Simulation summary

1. ZrCoIn (space group P-62m): r2SCAN mass per unit volume 8.27 g/cc, signed distance to the hull of all other phases (positive above) 60 meV/atom, cohesion energy 4.58 eV/atom, D(EF) 0.67 per eV per atom
2. Nb5V2Si (space group I4/mcm): r2SCAN mass per unit volume 7.51 g/cc, signed distance to the hull of all other phases (positive above) 117 meV/atom, cohesion energy 5.91 eV/atom, D(EF) 0.66 per eV per atom
3. HfTe5 (space group Cmcm): rev-vdW-DF2 mass per unit volume 6.78 g/cc, signed distance to the hull of all other phases (positive above) -4 meV/atom, D(EF) 0.07 per eV per atom [experimental value: density = 6.806 g/cm³ (298 K, pycnometry)]
4. half-Heusler LiInSi: r2SCAN mass per unit volume 4.11 g/cc, signed distance to the hull of all other phases (positive above) 37 meV/atom, cohesion energy 3.09 eV/atom
5. TlNi3ScHf3Te8 (space group P3m1): r2SCAN mass per unit volume 7.29 g/cc, signed distance to the hull of all other phases (positive above) 28 meV/atom, cohesion energy 4.45 eV/atom, D(EF) 0.12 per eV per atom
6. D024 ZrPt3 (space group P63/mmc): r2SCAN+rVV10 mass per unit volume 17.43 g/cc, signed distance to the hull of all other phases (positive above) -145 meV/atom, cohesion energy 7.20 eV/atom, D(EF) 0.106 per eV per atom
7. ScOs3C (space group Pm-3m): r2SCAN mass per unit volume 15.34 g/cc, signed distance to the hull of all other phases (positive above) 239 meV/atom, cohesion energy 7.25 eV/atom, D(EF) 0.43 per eV per atom
8. ScHf4GaSb2 (space group I4/mcm): r2SCAN+rVV10 mass per unit volume 10.92 g/cc, signed distance to the hull of all other phases (positive above) 33 meV/atom, cohesion energy 5.64 eV/atom, D(EF) 0.36 per eV per atom
9. MgP2 (space group I4122): r2SCAN mass per unit volume 2.21 g/cc, signed distance to the hull of all other phases (positive above) 65 meV/atom, cohesion energy 3.30 eV/atom
10. Zn4Sn3TaN8 (space group Cm): r2SCAN mass per unit volume 6.99 g/cc, signed distance to the hull of all other phases (positive above) 82 meV/atom, cohesion energy 4.09 eV/atom, D(EF) 0.15 per eV per atom
11. AcSb2S (space group Cmcm): r2SCAN+D4 mass per unit volume 7.06 g/cc, signed distance to the hull of all other phases (positive above) 177 meV/atom, D(EF) 0.29 per eV per atom
12. Zn4BeO5 (space group P21): r2SCAN mass per unit volume 5.50 g/cc, signed distance to the hull of all other phases (positive above) 20 meV/atom, cohesion energy 4.27 eV/atom
13. ZnNi3F8 (space group R-3): r2SCAN+U mass per unit volume 5.32 g/cc, signed distance to the hull of all other phases (positive above) 39 meV/atom
14. FeGaN2 (space group Pna21): r2SCAN mass per unit volume 5.60 g/cc, signed distance to the hull of all other phases (positive above) 62 meV/atom, cohesion energy 4.61 eV/atom
15. Rh3Sn2Bi (space group P6mm): r2SCAN mass per unit volume 10.51 g/cc, cohesion energy 4.53 eV/atom, D(EF) 0.41 per eV per atom
16. TiTa2O6 (space group P42/mnm), spin-restricted: r2SCAN mass per unit volume 8.18 g/cc, cohesion energy 7.20 eV/atom, D(EF) 0.587 per eV per atom